DFT results

compound & symmetry & system & theory & result \\
\hline
hafnium zirconium niobium nitride (HfZrNbN3) & P3m1, No. 156 & +1.5% equibiaxial strain in (0001) & PET-OMat-S (machine-learned potential) & elastic strain energy 5.741 meV/atom; avg. in-plane stress (+ = tension) 5.354 GPa \\
TaMnP & P4/nmm & - & PBEsol & density of electronic states g(E) within roughly 0.2 eV on either side of the Fermi level 0.548 states/eV per atom; spin polarization around the Fermi energy -1.03 %; max. atomic spin moment m_s 1.590 μ_B \\